{"compound": "Pca2_1 HfO2 (101) slab in vacuum (8 cation layers)", "system": "polar c direction, ε∥ = +3% (biaxial), both faces bare", "method": "one-shot HSE06 on r2SCAN+rVV10 orbitals and geometries", "remark": "this method missed its lab check; it may have no barrier to the lower form; only metastable; the k-mesh can miss a band edge", "ionisation energy (from the bulk band edge, polarization's positive face) [eV]": 6.59, "ionisation energy (from the bulk band edge, polarization's negative face) [eV]": 8.04}
{"compound": "α-cristobalite SiO2(101) surface with a single-silanol density of 4.9 nm⁻²", "system": "reaction O-H* + SiMe3Cl + MeNH2 → O-SiMe3* + MeNH2·HCl (first ligand exchange), surface supercell of 1.63 nm²", "method": "r2SCAN+rVV10", "Bader charge of the reacting O atom at the transition state [e]": -1.59, "Bader charge of the reacting H atom at the transition state [e]": 0.55, "Bader charge of the reacting Si atom at the transition state [e]": 2.92, "Bader charge of the reacting Cl atom at the transition state [e]": -0.77, "Bader charge of the reacting N atom at the transition state [e]": -1.14}
{"compound": "amorphous InGaZnO4 of low density (5.53 g/cm³)", "system": "Zn atom (neighbours O at 1.89, 1.94, 2.07, 2.19 and 2.37 Å; nearest metal Ga at 2.92 Å; 3.93 Å from the defect) at interstitial H (charge 0; as H on metal; nearest metals Zn at 1.7 Å, Zn at 1.8 Å, Ga at 3.1 Å, Zn at 3.4 Å and Ga at 3.6 Å)", "method": "HSE06 on r2SCAN geometries", "remark": "a learned potential made the glass; the structure isn't a minimum in HSE06; this form is never the stable one in HSE06", "net s spin on the atom (in its PAW sphere) [electrons]": -0.003, "net p spin on the atom (in its PAW sphere) [electrons]": -0.001, "net d spin on the atom (in its PAW sphere) [electrons]": 0.009}
{"compound": "the gas-phase reaction HfCpCl3 + C6H5OH → Hf(OC6H5)Cl3 + CpH", "system": "second reactant: a molecular model of a phenolic hydroxyl; surface modeled: an oxidised carbon mask, or a resist", "method": "ωB97M-V//ωB97X-D3(BJ)", "Eckart tunneling factor at the highest transition state (100 °C)": 2.4, "Eckart tunneling factor at the highest transition state (200 °C)": 1.7, "Eckart tunneling factor at the highest transition state (300 °C)": 1.4, "Eckart tunneling factor at the highest transition state (400 °C)": 1.3}
{"compound": "alpha-germanium", "system": "defect pair of Sn on a lattice site and interstitial H, N↑ − N↓ equivalent to 1 μB at q = 0 and 0 μB at q = -1", "method": "HSE06 + one-dimensional multiphonon theory", "remark": "one charge is never the lowest (negative U); from an extrapolated curve; near or past the s-wave limit, so it only shows fast capture; such values missed their lab check badly, and real capture can be far faster", "direct multiphonon capture cross-section at 300 K (hole capture at charge -1) [cm²]": 4.6e-14, "direct multiphonon capture cross-section at 150 K (hole capture at charge -1) [cm²]": 2.3e-14, "direct multiphonon capture cross-section at 450 K (hole capture at charge -1) [cm²]": 5.3e-14, "direct multiphonon capture coefficient at 300 K (hole capture at charge -1) [cm³/s]": 8.7e-07, "activation energy of the capture cross-section near 300 K (hole capture at charge -1) [eV]": 0.02}
{"compound": "amorphous In-Ga-Zn oxide (In:Ga:Zn = 1:2:1)", "system": "O atom (neighbours Ga at 1.85 Å (which has 4 O), Ga at 1.99 Å (5 O), In at 2.24 Å (6 O), In at 2.47 Å (6 O); 2.54 Å from the defect) at an O vacancy (charge +2; the missing O was bonded to 1 In and 2 Ga; nearest metals Ga at 2.1 Å, In at 2.4 Å, Ga at 2.5 Å, Ga at 3.2 Å and Ga at 3.4 Å), 1 eV broadening, energy scale calibrated to ZnO's measured peak", "method": "LAK with a full core hole on r2SCAN geometries", "remark": "not checked against measurements; a learned potential made the glass", "peak cross-section of the O K-edge absorption (1st of 2 peaks) [Mb]": 1.09, "peak cross-section of the O K-edge absorption (2nd of 2 peaks) [Mb]": 0.69}
{"compound": "H2O adsorbed on Si(111)-(1×1)-F with monolayer F termination of the top Si atoms", "system": "adsorbed as the whole molecule, 0.87 per square nanometre", "method": "ωB97M-V//r2SCAN+rVV10", "remark": "not checked against measurements; an idealized termination", "adsorption energy (negative if bound) [eV]": -0.31}
{"compound": "hexagonal elemental ruthenium", "space_group": "P6_3/mmc, #194", "system": "vacancy-mediated jump of one Ge solute atom into an adjacent vacant Ru site, jump distance 2.7 Å, fractional displacement (1, 1, 0)", "method": "LAK + a wind-force scattering model", "remark": "the same calculation in r2SCAN missed its lab check; its sign is often wrong in transition metals", "electron-wind coefficient K, the wind's effective charge times the resistivity (negative if pushed along the electron flow) (current along the jump) [μΩ cm]": 87}
{"compound": "amorphous In-Zn-O with In:Zn = 1:5", "system": "Zn atom (bonded to 4 O at 1.94 to 1.98 Å) (the higher in coupling of 2 such), quenched sample no. 1, free of defects", "method": "HSE06 on r2SCAN geometries", "remark": "such values missed their lab check; a learned potential made the glass", "quadrupole coupling C_Q of ⁶⁷Zn [MHz]": 11.8}
{"compound": "random bcc W0.5V0.5 alloy", "method": "DFT-r2SCAN", "mean Bader charge of V [e]": 0.57, "mean Bader charge of W [e]": -0.58}
{"compound": "(010)-oriented monoclinic HfO2 between two (001)-oriented TiN electrodes with O added at an areal density of 3.7 nm⁻²", "system": "O atom (bonded to 1 Al at 1.84 Å and 2 Hf at 2.04 to 2.22 Å; bonded to the added Al; 2.0 Å into the monoclinic HfO2(010) from the electrode's outer plane) at Al on Ti's site (in the electrode's outer plane) in a stack", "method": "LAK ΔSCF on r2SCAN geometries", "remark": "atoms' shifts narrowly missed their lab check; one small model of the interface; the shift's zero is unsure by a few tenths of an eV", "core-level O 1s binding-energy shift (relative to the mean line 3 to 5.5 Å from the metal in the monoclinic HfO2(010) without the defect) [eV]": -0.17}
{"compound": "Mo(N(CH3)2)* → Mo* + N(CH3)2* on Mo(321)", "method": "harmonic transition-state theory on optB88-vdW//rev-vdW-DF2", "remark": "the same calculation in rev-vdW-DF2 missed its lab check on barriers", "log10 of the forward rate constant in s⁻¹ (200 °C)": 9.0, "log10 of the forward rate constant in s⁻¹ (300 °C)": 9.7, "log10 of the forward rate constant in s⁻¹ (400 °C)": 10.1, "log10 of the backward rate constant in s⁻¹ (300 °C, per site at unit coverages)": 6.3}
{"compound": "amorphous In-Ga-Zn-O (In:Ga:Zn = 2:2:1)", "system": "O atom (bonded to 2 In and 1 Ga; 3.04 Å from the defect) at interstitial H (charge -1; as H on metal; nearest metals In at 2.0 Å, Ga at 2.1 Å, In at 2.2 Å, Ga at 2.6 Å and Ga at 3.0 Å)", "method": "DFT-r2SCAN", "remark": "not checked against measurements; a learned potential made the glass; usually not the lowest form at this charge; without the cell's charged background, about 0.2 eV higher per unit of positive charge; with the core hole its sign may differ", "initial-state O 1s binding-energy shift (relative to its element's mean in the defect-free film) [eV]": -0.25, "initial-state O 1s binding-energy shift (relative to the same atom without the defect) [eV]": -0.11}
{"compound": "Si•(O₂Si) dangling bond near the Si(110)/SiO2 boundary", "system": "a-SiO2 side of interface 1, d = 1.4 Å", "method": "TASK", "remark": "one site in one model; one charge is only metastable; the same calculation in HSE06 missed its lab check", "transition level above valence band of Si (0/-1) [eV]": 1.44}
{"compound": "4H-carborundum", "system": "Ga-for-Si substitution, 4H polytype, charge 0, spin 1/2, on the hexagonal site of Si, about C1 symmetry, nucleus: Ga with 4 C at 1.98 to 2.06 Å, part of the defect, 2.06 Å from the atom with the most spin", "method": "PBEsol on HSE06 geometries", "quadrupole coupling eQVzz/h of ⁶⁹Ga [MHz]": 20.0, "net spin on the atom (in its Voronoi cell) [electrons]": 0.020}
{"compound": "Ba7Al13", "space_group": "P-3m1", "system": "r2SCAN structure", "method": "DFT-HSE06", "mean Fermi velocity [×10⁵ m/s]": 6.64}
{"compound": "cubic trinickel aluminide", "space_group": "Pm-3m, #221", "system": "O bound to the Al vacancy, 4 Ni and 1 Al around the O atom, energy to form the vacancy counted, O2 gas as the O source, removed Al placed in a pure Al reservoir", "method": "DFT-r2SCAN", "remark": "not checked against measurements; run without spin, though r2SCAN would give the crystal moments", "solution energy (without zero-point energy) [eV]": 2.32, "solution energy (with zero-point energy) [eV]": 2.36}
{"compound": "tetragonal LuZn12", "space_group": "I4/mmm, #139", "system": "r²SCAN geometry", "method": "PBEsol + Boltzmann transport with a constant mean free path", "remark": "not checked against measurements", "transverse orbital magnetoresistance Δρ/ρ (averaged over three axes, with field times mean free path at 100 T nm) [%]": 3.2, "transverse orbital magnetoresistance Δρ/ρ (averaged over three axes, with field times mean free path at 1000 T nm) [%]": 76, "longitudinal orbital magnetoresistance Δρ/ρ (averaged over three axes, with field times mean free path at 100 T nm) [%]": 2.0, "longitudinal orbital magnetoresistance Δρ/ρ (averaged over three axes, with field times mean free path at 1000 T nm) [%]": 32}
{"compound": "regular Ge-Ge bond near the nitrogen-incorporated GeO2/Ge(001) interface", "system": "1.1 Å into the Ge from interface 2, total charge +1, reaction: Ge-H-Ge → Ge-Ge + H on a nearby anion", "method": "DFT-r2SCAN", "remark": "one path at one site in one model; the products have a lower arrangement; not checked against measurements", "reverse barrier [eV]": 2.30, "reaction energy (final less initial state) [eV]": -0.56}
{"compound": "wurtzite zinc monoxide", "system": "Mg-for-Zn substitution, neutral defects, 1 × 10²⁰ cm⁻³, directionally averaged", "method": "HSE06 (partly with r2SCAN force constants) + T-matrix and Boltzmann transport", "remark": "the same calculation in r2SCAN missed its lab check", "lattice thermal conductivity at 300 K (with only the defect's mass change) [W/(m K)]": 49.8, "lattice thermal conductivity at 300 K (with only the defect's force-constant change) [W/(m K)]": 53.4}
{"compound": "MgO(100) (clean surface)", "system": "C atom (bonded to 3 H and C; one of 4 alike) of intact adsorbed SiH3(NiPr2), adsorption density 0.71 nm⁻²", "method": "PBEsol ΔSCF on r2SCAN+rVV10 geometries", "remark": "its lab check passed, but had no case like this", "core-level C 1s binding energy (from the vacuum level of the adsorbate-free surface, calibrated to one measured line) [eV]": 289.20}
{"compound": "amorphous In-Zn-O with In:Zn = 1:3", "system": "O atom (bonded to 1 In and 3 Zn; 3.11 Å from the defect) at an O vacancy holding one H (charge +1; as H on metal; the missing O was bonded to 1 In and 3 Zn; nearest metals Zn at 1.9 Å, Zn at 2.0 Å, In at 2.3 Å, Zn at 2.4 Å and Zn at 3.1 Å)", "method": "HSE06 on r2SCAN geometries", "remark": "such values missed their lab check; a learned potential made the glass", "quadrupole coupling C_Q of ¹⁷O [MHz]": -2.09}
{"compound": "amorphous Ni2Al3 (a-Ni2Al3)", "system": "melt-quench model, fixed atomic positions", "method": "r2SCAN + Kubo-Greenwood on PBEsol geometries", "remark": "this method missed its lab check on glasses; a learned potential made the glass", "residual resistivity [μΩ cm]": 115}
{"compound": "Si0.5Ge0.5(100)-(2×1), with one Cl on each dimer atom, after replacing 1.6 Cl per nm² by F", "system": "1.23 nm² cell", "method": "RPBE//r2SCAN+rVV10", "remark": "one random arrangement of the alloy; r2SCAN+rVV10 missed its lab check on level shifts", "shift of the vacuum level from the unmodified surface (against the potential deep in the slab) [eV]": 0.14}
{"compound": "interstitial H in amorphous In-Sn-Zn-O with an In:Sn:Zn atomic ratio of 3:1:2", "system": "charge -1, as a hydroxyl whose O is bonded to Zn at 2.05 Å, Zn at 2.19 Å, In at 2.22 Å, In at 2.54 Å, with the next O 1.69 Å from H", "method": "DFT-r2SCAN", "remark": "a learned potential made the glass; this method's wavenumbers just missed their lab check", "harmonic O-H stretch wavenumber [cm-1]": 3048, "O-H bond length [Å]": 0.996, "Bader charge of H [e]": 0.61}
{"compound": "clean tungsten (110) surface", "system": "reaction [C4H10O3P]* + MoCl5 → Cl* + [C4H10O3P]MoCl4* at a full inhibitor layer of butylphosphonic acid (bound by BuPO3H2 → PC4H10O3* + ½ H2; 5.4 per nm²), less one molecule per cell,, A = 1.48 nm², P = 10 Pa", "method": "transition-state theory on rev-vdW-DF2//r2SCAN+rVV10", "remark": "not checked against measurements; from a constrained structure, not a true saddle; the reference layer relaxed to a lower form; the top may be a constrained point on the way into the layer; with estimated vibrations", "log10 of the reverse rate constant in s⁻¹ (400 °C)": 7.5}
{"compound": "a-Al2O3 with an OH site density of 7.2 sites/nm²", "system": "reaction [C8H17S]* + Mo(CO)6 → [C8H17S]Mo(CO)5* + CO at a full inhibitor layer of 1-octanethiol (bound by OctSH + OH* → C8H17S* + H2O; 4.5 per nm²), less one molecule per cell,, A = 1.11 nm², P = 10 Pa", "method": "transition-state theory on ωB97M-V//r2SCAN+rVV10", "remark": "not checked against measurements; an unconfirmed saddle; one patch of a glass that a learned potential made; the slab has a lower form; with estimated vibrations", "Arrhenius activation energy of the reaction from the adsorbed state (250 °C) [eV]": 2.70, "log10 of the rate constant of the reaction from the adsorbed state in s⁻¹ (250 °C)": -13.8, "log10 of the reverse rate constant in s⁻¹ (250 °C)": -3.2, "log10 of the reaction probability per collision (250 °C)": -26.7}
{"compound": "gas-phase reaction GeH3Br → GeH2Br + H", "method": "PBE0-D3(BJ)", "bond dissociation enthalpy at 298 K [kJ/mol]": 330.3, "reaction entropy at 298 K and 1 bar [J/(mol K)]": 126}
{"compound": "graphite (0001)", "system": "one impact of a neutral 5 eV Ar atom, incidence angle 60° from the surface normal, impact parameters 1.42 and 1.17 Å to two top-layer C atoms, slab at 0 K", "method": "r2SCAN molecular dynamics", "remark": "not checked against measurements; one trajectory, not a mean", "number of the slab's bonds left broken": 0.00}
{"compound": "Co thermal ALD process Co(CO)3(NO)/NH3/H2 on Co(0001)", "system": "doses: 10 Pa for 2 s then 100 Pa for 10 s then 100 Pa for 10 s, with 5 s purges", "method": "a mean-field microkinetic model on rev-vdW-DF2 (worse than guessing on published processes)", "remark": "this model missed its lab check; may miss an oxide, with no Hubbard U; the model has no sink for the precursor's carbon, so any that stays limits growth; unlimited, CVD-like growth from an endless supply of gas, with solid CoN (which is unstable to its elements at 300 °C, and so stands for an impure film) favoured", "net Co growth per cycle (300 °C) [atoms/nm²]": 44, "net Co growth per cycle (400 °C) [atoms/nm²]": 2100}
{"compound": "β-lithium aluminide", "space_group": "Fd-3m, #227", "system": "r²SCAN geometry", "method": "PBEsol + Boltzmann transport with a constant relaxation time", "remark": "the same calculation in r2SCAN missed its lab check on Hall coefficients for a constant mean free path; the mean Hall coefficient's sign depends on the scattering that is assumed", "ordinary weak-field Hall coefficient at 295 K (negative if electron-like) [×10⁻¹⁰ m³/C]": 19.2}
{"compound": "gas-phase reaction Zr(MeCp)(NMe2)3 → Zr(MeCp)H(NMe2)2 + MeN=CH2", "method": "r2SCAN-D4//PBE0-D3(BJ)", "remark": "not checked against measurements", "reaction enthalpy at 298 K [kJ/mol]": 183.3}